First-principles data

CsHB2P2O9 in P21/c, monoclinic
functional: r2SCAN shifted to the HSE06 gap
RI at 589 nm (36° from the c axis): 1.56
real part of the refractive index at 589 nm with the electric field 44° off the a axis: 1.57
real part of the refractive index for E ∥ b at 589 nm: 1.58

BiNpO4 in P4/mmm
functional: r2SCAN shifted to the HSE06 gap
n_⊥c (λ = 589 nm): 2.45
real part of the refractive index for E ∥ c at 589 nm: 2.68

C12H8Cl2N4Ni in P21/c, monoclinic
functional: r2SCAN+rVV10 shifted to the HSE06 gap
real part of the refractive index at 589 nm with the electric field 14° off the a axis: 1.61
real part of the refractive index for E ∥ b at 589 nm: 1.93
RI at 589 nm (15° from the c axis): 1.99

KCs3Te4 in Immm, orthorhombic
functional: r2SCAN+rVV10 shifted to the HSE06 gap
index of refraction for a-polarized light (589 nm): 1.91
real part of the refractive index for E ∥ b at 589 nm: 2.50
real part of the refractive index for E ∥ c at 589 nm: 1.95

C15H10Cl2O2 in P-1, triclinic
functional: r2SCAN+rVV10 shifted to the HSE06 gap
refractive index at 589 nm nearly normal to the bc plane: 1.56
refractive index at 589 nm for light polarized at 39° to b: 2.04
RI at 589 nm (35° from the c axis): 2.65

Np2Al2O5 in P4/mmm, tetragonal
functional: r2SCAN shifted to the HSE06 gap
n_⊥c (λ = 589 nm): 3.32
real part of the refractive index for E ∥ c at 589 nm: 2.76

C11H11FO2 in P21, monoclinic
functional: r2SCAN+rVV10 shifted to the HSE06 gap
real part of the refractive index for E ∥ b at 589 nm: 1.68
real part of the refractive index at 589 nm with the electric field 40° off the a axis: 1.69
RI at 589 nm (16° from the c axis): 1.86

YBiO3 in Pnma
functional: r2SCAN shifted to the HSE06 gap + SOC
index of refraction for a-polarized light (589 nm): 2.31
real part of the refractive index for E ∥ b at 589 nm: 2.36
real part of the refractive index for E ∥ c at 589 nm: 2.41

Ge3S2Cl2 in C2/m, monoclinic
functional: r2SCAN+rVV10 shifted to the HSE06 gap
real part of the refractive index for E ∥ b at 589 nm: 3.07
real part of the refractive index at 589 nm with the electric field 46° off the a axis: 3.16
RI at 589 nm (33° from the c axis): 3.66

CdPbCs2O4 in I-4, tetragonal
functional: r2SCAN shifted to the HSE06 gap
n_⊥c (λ = 589 nm): 2.14
real part of the refractive index for E ∥ c at 589 nm: 2.13

CuCaCsCl4 in P21/m, monoclinic
functional: r2SCAN+rVV10 shifted to the HSE06 gap
real part of the refractive index for E ∥ b at 589 nm: 1.74
RI at 589 nm (18° from the c axis): 1.77
real part of the refractive index at 589 nm with the electric field 36° off the a axis: 1.78

Fr2Pb3O6 in C2/m
functional: r2SCAN shifted to the HSE06 gap
principal refractive index at 589 nm (axis nearly normal to the ab plane): 2.27
real part of the refractive index for E ∥ b at 589 nm: 3.28
real part of the refractive index at 589 nm with the electric field 4° off the a axis: 3.49

RbN2H6Br in C2/c, monoclinic
functional: r2SCAN+rVV10 shifted to the HSE06 gap
RI at 589 nm (54° from the c axis): 1.60
real part of the refractive index for E ∥ b at 589 nm: 1.61
real part of the refractive index at 589 nm with the electric field 17° off the a axis: 1.62

VNbMg30O32 in P4/mmm, tetragonal
functional: r2SCAN+U shifted to the HSE06 gap
n_⊥c (λ = 589 nm): 1.77
real part of the refractive index for E ∥ c at 589 nm: 1.76

Os2CuF12 in P-1, triclinic
functional: r2SCAN+rVV10 shifted to the HSE06 gap
real part of the refractive index at 589 nm with the electric field 26° off the a axis: 1.73
RI at 589 nm (38° from the c axis): 1.79
refractive index at 589 nm for light polarized at 42° to b: 1.83

Cu2ThP2 in P-3m1, trigonal
functional: r2SCAN shifted to the HSE06 gap
n_⊥c (λ = 589 nm): 4.52
real part of the refractive index for E ∥ c at 589 nm: 4.05

NbKCsF6 in P-31c, trigonal
functional: r2SCAN shifted to the HSE06 gap
n_⊥c (λ = 589 nm): 1.43
real part of the refractive index for E ∥ c at 589 nm: 1.42

NpMnI6 in P-31m, trigonal
functional: r2SCAN+U+rVV10 shifted to the HSE06 gap
n_⊥c (λ = 589 nm): 2.48
real part of the refractive index for E ∥ c at 589 nm: 2.61

C4H2CsN3O4 in P21/c, monoclinic
functional: r2SCAN+rVV10 shifted to the HSE06 gap
RI at 589 nm (40° from the c axis): 1.49
real part of the refractive index for E ∥ b at 589 nm: 1.82
real part of the refractive index at 589 nm with the electric field 45° off the a axis: 1.86

AgH2As3O9 in P-1, triclinic
functional: r2SCAN shifted to the HSE06 gap
RI at 589 nm (51° from the c axis): 1.80
refractive index at 589 nm for light polarized at 31° to b: 1.82
real part of the refractive index at 589 nm with the electric field 37° off the a axis: 1.85

Mg2RbCl5 in Cmcm, orthorhombic
functional: r2SCAN+rVV10 shifted to the HSE06 gap
index of refraction for a-polarized light (589 nm): 1.72
real part of the refractive index for E ∥ b at 589 nm: 1.71
real part of the refractive index for E ∥ c at 589 nm: 1.72

C11H5F4NO in P-1, triclinic
functional: r2SCAN+rVV10 shifted to the HSE06 gap
RI at 589 nm (44° from the c axis): 1.48
real part of the refractive index at 589 nm with the electric field 47° off the a axis: 1.99
RI at 589 nm (46° from the c axis): 2.27

Co2BaCsBr8 in P-1, triclinic
functional: r2SCAN+U+rVV10 shifted to the HSE06 gap
RI at 589 nm (41° from the c axis): 1.64
RI at 589 nm (56° from the c axis): 1.79
real part of the refractive index at 589 nm with the electric field 31° off the a axis: 2.19

calcium thiocyanate (Ca(SCN)2) in C2/c, monoclinic
functional: r2SCAN shifted to the HSE06 gap
RI at 589 nm (33° from the c axis): 1.72
real part of the refractive index at 589 nm with the electric field 33° off the a axis: 2.10
real part of the refractive index for E ∥ b at 589 nm: 2.29

C21H13NOS2 in P-1, triclinic
functional: r2SCAN+rVV10 shifted to the HSE06 gap
real part of the refractive index at 589 nm with the electric field 24° off the a axis: 1.74
RI at 589 nm (30° from the c axis): 2.40
refractive index at 589 nm for light polarized at 32° to b: 2.72

CrAsS4 in C2/m, monoclinic
functional: r2SCAN+rVV10 shifted to the HSE06 gap
RI at 589 nm (9° from the c axis): 3.36
refractive index at 589 nm nearly normal to the bc plane: 2.95
principal refractive index at 589 nm approximately along b*: 3.63

Lu2Ba3O5Se in P4/mmm, tetragonal
functional: r2SCAN shifted to the HSE06 gap
n_⊥c (λ = 589 nm): 2.13
real part of the refractive index for E ∥ c at 589 nm: 2.18

Ce2NiF10·8H2O in P21/c, monoclinic
functional: r2SCAN+U+rVV10 shifted to the HSE06 gap
real part of the refractive index for E ∥ b at 589 nm: 1.67
RI at 589 nm (9° from the c axis): 1.69
refractive index at 589 nm nearly normal to the bc plane: 1.76

Ac2P3N7 in C2/c, monoclinic
functional: r2SCAN shifted to the HSE06 gap
refractive index at 589 nm nearly normal to the bc plane: 2.19
RI at 589 nm (6° from the c axis): 2.21
real part of the refractive index for E ∥ b at 589 nm: 2.28

C10H9N3O3 in P-1, triclinic
functional: r2SCAN+rVV10 shifted to the HSE06 gap
RI at 589 nm (36° from the c axis): 1.53
real part of the refractive index at 589 nm with the electric field 29° off the a axis: 1.93
refractive index at 589 nm for light polarized at 31° to b: 2.20

Sr2CoB2O6 in C2/m, monoclinic
functional: r2SCAN+U shifted to the HSE06 gap
RI at 589 nm (14° from the c axis): 1.74
refractive index at 589 nm for light polarized at 5° to b: 1.80
real part of the refractive index at 589 nm with the electric field 15° off the a axis: 1.82

MgSb2H4F16 in P-1, triclinic
functional: r2SCAN+rVV10 shifted to the HSE06 gap
refractive index at 589 nm for light polarized at 18° to b: 1.41
real part of the refractive index at 589 nm with the electric field 21° off the a axis: 1.42
RI at 589 nm (17° from the c axis): 1.44